Calculated properties

bismuth selenoiodide (010) in Pnma (4.2 Å thick layer) was studied in r2SCAN, where its surface energy equals 0.2 J/m2.

B$_{3}$As$_{2}$Sb (100) in Imm2 (3.5 Å thick layer) was studied in MACE-MPA-0 (machine-learned potential), where its surface energy equals 0.7 J/m2.

Within PBE, Pt$_{3}$NiS$_{4}$ (110) in Pmmm (12.0 Å thick layer) is found to have a surface energy of 0.6 J/m2.

CoNi$_{2}$Si$_{6}$ (100) in Immm (3.8 Å thick layer) was studied in r2SCAN (remark: doubtful: it includes the strain energy of another functional's geometry), where its surface energy equals 1.6 J/m2.

Within r²SCAN+D4, CdHgSTe (11$\bar{2}$0) in P3m1 (4.5 Å thick layer) (remark: doubtful: it includes the strain energy of another functional's geometry) is found to have a surface energy of 0.2 J/m2.

TiW (100) in Cmmm (9.4 Å thick layer) was studied in r2SCAN (remark: doubtful: it includes the strain energy of another functional's geometry), where its surface energy equals 2.8 J/m2.

ordered CdS$_{0.5}$Se$_{0.5}$ (11$\bar{2}$0) in R3m (4.2 Å thick layer) was studied in MACE-MPA-0 (machine-learned potential), where its surface energy equals 0.2 J/m2.

Within PBEsol, marcasite-type iron diselenide (010) in Pnnm (8.7 Å thick layer) (remark: doubtful: it includes the strain energy of another functional's geometry) is found to have a surface energy of 1.2 J/m2.

monoclinic gallium oxide (100) (17.9 Å thick layer) was studied in PBE+D4 (remark: doubtful: it includes the strain energy of another functional's geometry), where its surface energy equals 0.8 J/m2.

Within PBEsol, TiTaSi$_{4}$ (010) in Amm2 (5.3 Å thick layer) is found to have a surface energy of 2.2 J/m2.

Within MACE-MPA-0 (machine-learned potential), the (100) surface of La2Ni2Ga3Al in Cmmm (6.4 Å film) is found to have a surface energy of 1.1 J/m2.

The (010) surface of AuCuSn2 in Imm2 (5.3 Å film) was studied in PET-OMat-S (machine-learned potential), where its surface energy equals 0.8 J/m2.

Within r2SCAN, the (110) surface of rock-salt HfN in Fm-3m (11.3 Å film) (remark: doubtful: it includes the strain energy of another functional's geometry) is found to have a surface energy of 2.9 J/m2.

The (11$\bar{2}$0) surface of moncheite (platinum ditelluride) (8.1 Å thick layer) was studied in PBE, where its surface energy equals 0.7 J/m2.

Within r2SCAN, full-Heusler Co$_{2}$ZrGa (110) in Fm$\bar{3}$m (6.3 Å thick layer) (remark: doubtful: it includes the strain energy of another functional's geometry) is found to have a surface energy of 2.0 J/m2.

Within PET-OMAD-S (machine-learned potential), GeSi$_{2}$C$_{2}$Sn (100) in I$\bar{4}$m2 (7.0 Å thick layer) is found to have a surface energy of 1.4 J/m2.